First-principles data

Al(C2H5)2F(a) → Al(C2H5)2(a) + F(a) on the Al-terminated (10-11) face of Ni2Al3 was studied in RPBE//rev-vdW-DF2, where its activation energy from the adsorbed reactant equals 0.58 eV and its apparent activation energy relative to the gas-phase reactant equals -0.45 eV.

Al(dmap)(CH3)2* → Al(CH3)2* + dmap* on the Al-terminated NiAl(100) surface (dmap: 1-dimethylamino-2-propoxide) was studied in optB88-vdW//rev-vdW-DF2 (remark: the same calculation in rev-vdW-DF2 missed its lab check), where its activation energy from the adsorbed reactant equals 0.42 eV and its apparent activation energy relative to the gas-phase reactant equals -1.91 eV.